Simulation summary

Task: estimate the r2SCAN result for the (100) surface of orthorhombic Ge$_{9}$C [Imm2, orthorhombic] (3.8 Å thick film).
Answer: calculated band gap 0.85 eV

Task: estimate the SOGGA11 result for neutral V$_{\mathrm{Y}}$ (15-fold site) in hexagonal Y$_{5}$Sb$_{3}$ [P6$_{3}$/mcm, hexagonal] (supercell size: 32 atoms).
Answer: density of states within about 0.4 eV of the Fermi level 0.829 states/eV per atom

Q: What does HSE06 give for the (11-20) surface of rhombohedral Pd$_{2}$NiGe$_{4}$ [R-3m, rhombohedral] (5.8 Å thick film) (remark: doubtful: it includes the strain energy of another functional's geometry)?
A: The surface energy is 0.93 J/m².

Q: What does HSE06 give for monoclinic Li$_{6}$BiSb [C2/m, monoclinic]?
A: The calculated band gap is 0.84 eV.

Q: What does vdW-DF2 give for Bi substituting for Ca in CaAl2O4 [P21/m] (1 in 4)?
A: The net spin moment of the cell is 1 μB and the largest spin moment on one atom is 0.516 μB.

Q: What does PBEsol give for the (100) surface of orthorhombic ordered Mg$_{0.75}$Zn$_{0.25}$Ga [Immm, orthorhombic] (4.5 Å thick film)?
A: The surface energy is 0.70 J/m².

Task: estimate the HSE06 result for rhombohedral Ba$_{3}$La$_{3}$YO$_{9}$ [R3, rhombohedral].
Answer: formation energy -3.21 eV per atom

Task: estimate the r2SCAN+D4 result for neutral N$_{\mathrm{i}}$ in tetragonal Sr$_{2}$Au [I4/mcm, tetragonal] (supercell size: 24 atoms).
Answer: density of states within about 0.4 eV of the Fermi level 0.625 states/eV per atom